DFT results

With PBEsol, we obtain for CsKCa₂P₂ in P4mm, tetragonal a mean atomic volume of 32 Å^3/atom.